Calculated properties

According to HSE06+D3(BJ), triclinic C6H6N4O2 (P-1, #2) (-2% (100) biaxial strain) has a calculated band gap of 3.92 eV.

At the SCAN level, cubic tantalum arsenide (Fm-3m, #225) shows a calculated band gap of 0.00 eV.

According to LC-ωPBE, rhombohedral Al1 Te6 Y3 (R-3, #148) (external pressure of 4 GPa) has a calculated band gap of 4.70 eV.

At the DFT-PBEsol level, tetragonal La3 Mg4 Y1 (P4/mmm, #123) shows a calculated band gap of 0.00 eV.

At the DFT-HSE06 level, tetragonal Al4 Rh5 Tl1 (P4/mmm, #123) ([100]–[001] shear strain: +3.6%) shows a calculated band gap of 0.00 eV.

At the DFT-HSE06 level, trigonal Fe1 Pd1 Pt1 Te6 (P312, #149) shows a calculated band gap of 0.00 eV.

According to DFT-r2SCAN, cubic Ca2 O6 Ta1 Zr1 (Fm-3m, #225) has a calculated band gap of 0.00 eV.

According to rev-vdW-DF2, rhombohedral S2 Se1 Te3 Ti3 (R3, #146) (keeping the Hf3S2SeTe3 lattice) has a calculated band gap of 0.00 eV.

At the WC level, MgHg5S6 (R32) shows a calculated band gap of 0.00 eV.

At the DFT-HSE06 level, trigonal Al3 As1 In1 P3 (P3m1, #156) (keeping the GaAl3P3As lattice) shows a calculated band gap of 2.08 eV.

At the DFT-PBEsol level, PtGa2SnO6 (R3) shows a calculated band gap of 0.00 eV.

At the DFT-HSE06 level, triclinic In1 Na1 P1 (P-1, #2) shows a calculated band gap of 0.75 eV.

At the MGGAC level, orthorhombic Al5 As1 N3 P1 (C222, #21) shows a calculated band gap of 0.93 eV.

At the DFT-HSE06 level, orthorhombic Ge3 O4 (Pbam, #55) shows a calculated band gap of 2.33 eV.

At the GLLB-SC level, orthorhombic silver metasilicate (P212121, #19) shows a calculated band gap of 1.71 eV.

When CdSnO3 (R-3) is measured, the band gap is 3.07 eV (ilmenite). According to HSE06@PBE, ilmenite cadmium metastannate (R-3, #148) has a calculated band gap of 2.68 eV.